## anatase TiO2, Mg replacing Ti complexed with N replacing O, charge 0, spin 1/2, about Cs symmetry, nucleus: Ti with 6 O at 1.90 to 1.97 Å, 4.5 Å from the atom with the most spin, mean of 2 alike
r2SCAN on HSE06 geometries results
quadrupole coupling eQVzz/h of ⁴⁷Ti: 11.7 MHz
net spin on the atom (in its Voronoi cell): 0.000 electrons